{"formula": "Cs2Cu2TiS4", "sg": "P42/mcm, No. 132", "xc": "r2SCAN+rVV10", "electric field gradient V_zz at Cs [×10²¹ V/m²]": -7.14, "η_Q(Cs)": 0.37, "magnitude of the Cs quadrupole coupling constant [MHz]": 0.592, "max. NQR freq. (Cs) [MHz]": 0.125, "electric field gradient V_zz at Cu [×10²¹ V/m²]": 1.88, "η_Q(Cu)": 0.37}
{"formula": "Pd2Au2Zn5", "sg": "P-1, No. 2", "xc": "DFT (r2SCAN)", "remark": "metallic, and in good metals electrons carry most of the heat", "K/μ": 3.96, "compressional wave velocity [km s⁻¹]": 3.89, "transverse acoustic velocity [km s⁻¹]": 1.69, "average acoustic velocity [km s⁻¹]": 1.91, "characteristic Debye temperature Θ [K]": 231, "lower limit of lattice thermal conductivity [W/(m·K)]": 0.67}
{"formula": "Sc4AgS2", "sg": "Cmcm, No. 63", "xc": "DFT (r2SCAN)", "real dielectric function ε_1(633 nm)": -1.3, "ε″(633 nm)": 11}
{"formula": "CaFeF5", "sg": "C2/c, No. 15", "xc": "r2SCAN+U", "magnetic moment [μ_B/atom]": 0.00}
{"formula": "TiTaMnRu", "sg": "P4mm", "xc": "DFT (r2SCAN)", "imaginary part of the dielectric constant due to interband transitions at 0.5 eV": 44, "imaginary part of the dielectric constant due to interband transitions at 0.75 eV": 13, "imaginary part of the dielectric constant due to interband transitions at 1 eV": 13, "imaginary part of the dielectric constant due to interband transitions at 1.25 eV": 19, "imaginary part of the dielectric constant due to interband transitions at 1.5 eV": 25, "imaginary part of the dielectric constant due to interband transitions at 2 eV": 33}
{"formula": "BaHg2ZnF8", "sg": "P2/m", "xc": "hybrid DFT (HSE06)", "calculated E_g^dir [eV]": 3.84, "calculated E_g^SOC [eV]": 3.58, "calculated E_g^dir (with SOC) [eV]": 3.75}
{"formula": "SrBi2O6", "sg": "P-31m", "xc": "DFT (r2SCAN)", "Bi 6s orbital occupancy per atom": 1.0, "Bi 6s-band center vs. VBM (occupied states) [eV]": -8.20, "Bi 6p orbital occupancy per atom": 1.1, "Bi 6p-band center vs. VBM (occupied states) [eV]": -3.35, "O 2p orbital occupancy per atom": 5.0, "O 2p-band center vs. VBM (occupied states) [eV]": -1.43}
{"formula": "Tl2NbCl6", "sg": "I4/mmm, No. 139", "xc": "r2SCAN+rVV10", "energy offset ΔE to the next same-spin valence band [eV]": 2.39}
{"formula": "Hf4Al3", "sg": "P6/mmm, No. 191", "xc": "DFT (r2SCAN)", "ρλ product along the least favorable axis [×10⁻¹⁶ Ω m²]": 33.7}
{"formula": "KVO2(SO4)·3H2O", "sg": "P21, No. 4", "xc": "DFT (r2SCAN)", "elastic tensor component C46 [GPa]": -2.0}
{"formula": "HgCd4Cl8", "sg": "C2/m, No. 12", "xc": "DFT (r2SCAN)", "electronic band gap at the r2SCAN level without SOC [eV]": 1.90}
{"formula": "CHN5O3", "sg": "Cc, No. 9", "xc": "r2SCAN+rVV10", "O 2p orbital occupancy per atom": 4.4, "O 2p-band center vs. VBM (occupied states) [eV]": -2.86}
{"formula": "D019 Co3Pt", "sg": "P63/mmc", "xc": "DFT (r2SCAN)", "average QTAIM atomic volume of Co [Å3]": 10.1, "average QTAIM atomic volume of Pt [Å3]": 17.6}
{"formula": "SrYSb", "sg": "I4/mmm, No. 139", "xc": "r2SCAN+rVV10", "colour parameter L*": 63, "CIE a*": -6, "b* coordinate in CIELAB colour space": -9, "C*": 11}
{"formula": "YPTe", "sg": "Pnma, No. 62", "xc": "DFT (r2SCAN)", "hole eff. mass (b direction) [mₑ]": 0.44, "hole eff. mass (a direction) [mₑ]": 1.2, "c-axis hole mass m_h,c [mₑ]": 1.2}
{"formula": "La3Fe2Si2N3", "sg": "I4/mmm", "xc": "DFT (r2SCAN)", "remark": "metallic, and in good metals electrons carry most of the heat", "K/μ": 1.96, "compressional wave velocity [km s⁻¹]": 5.94, "transverse acoustic velocity [km s⁻¹]": 3.27, "average acoustic velocity [km s⁻¹]": 3.65, "characteristic Debye temperature Θ [K]": 429, "lower limit of lattice thermal conductivity [W/(m·K)]": 1.1}
{"formula": "Ba3SrCa12", "sg": "P4/mmm, No. 123", "xc": "DFT (r2SCAN)", "closest Ca–Ca contact distance [Å]": 4.03, "d_NN(Sr–Ca) [Å]": 4.03, "d_NN(Ba–Ca) [Å]": 4.07}
{"formula": "Hf6In2N", "sg": "P-3m1", "xc": "DFT (r2SCAN)", "magnitude of the In quadrupole coupling constant [MHz]": 7.02, "max. NQR freq. (In) [MHz]": 1.17, "electric field gradient V_zz at N [×10²¹ V/m²]": -0.61, "η_Q(N)": 0.00, "magnitude of the N quadrupole coupling constant [MHz]": 0.299, "max. NQR freq. (N) [MHz]": 0.224}
{"formula": "MgIn2(BO3)2", "sg": "P-1, No. 2", "xc": "DFT (r2SCAN)", "ΔE(VB1–VB2) [eV]": 1.51}
{"formula": "LiAgSiF6", "sg": "P-31c", "xc": "r2SCAN shifted to the HSE06 gap", "static refractive index n(0)": 1.43, "high-frequency relative permittivity": 2.03, "optical constant n at 589 nm": 1.43, "birefringence Δn at long wavelengths": 0.002, "birefringence (λ = 589 nm)": 0.002, "reciprocal dispersive power": 100}
{"formula": "Rb3TlCu2F9", "sg": "P-3m1, No. 164", "xc": "hybrid DFT (HSE06)", "maximum magnitude of the atomic-sphere moment μ(Cu) [Bohr magnetons]": 0.83}
{"formula": "AgCrHfSe4", "sg": "Imma", "xc": "r2SCAN shifted to the HSE06 gap", "a-axis refractive index at 589 nm": 3.36, "refractive index n along [010] at λ = 589 nm": 3.58, "n (E ∥ c, λ = 589 nm)": 3.53}
{"formula": "MnNi12Sn3", "sg": "P4/mmm", "xc": "DFT (r2SCAN)", "mean Bader charge on manganese atoms [e]": 0.69, "mean Bader charge on nickel atoms [e]": -0.20, "mean Bader charge on tin atoms [e]": 0.57}
{"formula": "Cs2GeS3", "sg": "C2/m, No. 12", "xc": "r2SCAN+rVV10 shifted to the HSE06 gap", "refractive index n along [010] at λ = 589 nm": 1.93, "n (λ = 589 nm, E at 16° to a)": 2.04, "principal index of refraction at λ = 589 nm with vibration direction 50° from c": 2.06}
{"formula": "Ge(SO4)2", "sg": "C2/c", "xc": "r2SCAN+rVV10", "mean Bader charge on germanium atoms [e]": 2.59, "mean Bader charge on sulfur atoms [e]": 4.00, "mean Bader charge on oxygen atoms [e]": -1.32}
{"formula": "Zr2CoPd", "sg": "C2/m, No. 12", "xc": "DFT (r2SCAN)", "remark": "metallic, and in good metals electrons carry most of the heat", "K/μ": 3.48, "compressional wave velocity [km s⁻¹]": 4.84, "transverse acoustic velocity [km s⁻¹]": 2.20, "average acoustic velocity [km s⁻¹]": 2.48, "characteristic Debye temperature Θ [K]": 284, "lower limit of lattice thermal conductivity [W/(m·K)]": 0.76}
{"formula": "Zr6IrC4", "sg": "Cmcm, No. 63", "case": "Mössbauer signal from 193Ir nuclei", "xc": "DFT (r2SCAN)", "iridium isomer shift referenced to metallic iridium [mm/s]": 2.67}
{"formula": "Ta2RhAu", "sg": "Pmmm, No. 47", "xc": "DFT (r2SCAN)", "unscreened intraband plasma energy [eV]": 6.18, "lowest of the three principal unscreened plasma energies [eV]": 5.91, "lowest plasmon excitation energy [eV]": 14.19, "plasmonic FOM (−Re ε/Im ε) at 633 nm": 0.24, "absorptance averaged over the solar spectrum in the opaque limit [%]": 37, "visible light transmittance of a 10 nm film [%]": 20}
{"formula": "Tl2HgPdF6", "sg": "Fm-3m, No. 225", "xc": "DFT (r2SCAN)", "Pd 4d orbital occupancy per atom": 8.3, "Pd 4d-band center vs. VBM (occupied states) [eV]": -2.24, "F 2p orbital occupancy per atom": 5.7, "F 2p-band center vs. VBM (occupied states) [eV]": -4.26}
{"formula": "Ba4Ru3NbO12", "sg": "R-3m", "xc": "DFT (r2SCAN)", "electric field gradient V_zz at Nb [×10²¹ V/m²]": 2.32, "η_Q(Nb)": 0.00, "magnitude of the Nb quadrupole coupling constant [MHz]": 18.0, "max. NQR freq. (Nb) [MHz]": 2.99}
{"formula": "K2AgAuS2", "sg": "C2/m, No. 12", "xc": "r2SCAN+rVV10", "calculated E_g [eV]": 2.43}
{"formula": "NaCeMgCl6", "sg": "P-31c, No. 163", "xc": "r2SCAN+U", "formation energy from the elements [eV per atom]": -2.35}